crystal & space group & method & energy offset between the first and second valence bands [eV] \\
\hline
γ′-vanadium(V) oxide & - & DFT-r2SCAN & 0.00 \\
Cs2Rb3TlBr6 & C2/m & r2SCAN+rVV10 & 0.46 \\